DFT results

Within LDA on r²SCAN+rVV10 geometries, a ferroelectric Pca2_1 Hf0.5Zr0.5O2(001) film sandwiched between Mo(110) electrodes under short-circuit conditions (8 cation planes thick, ordered alloy, bcc Mo strained to fit the film, abrupt single-domain model, polarization counted from cubic fluorite, polarized from bottom to top, with one added O atom in the bottom electrode, one per 79 Å², neutral cell) (remark: not checked against measurements) is found to have a formation energy of the inserted oxygen atom relative to O2 at 0 K, uncorrected of -2.42 eV.